Computed values

Compound, Space group, Functional, Remark, D(E) averaged from about 0.2 eV below to about 0.2 eV above E_F [states/eV per atom]
PbGaSnH, P3m1, r2SCAN meta-GGA, doubtful, 0.155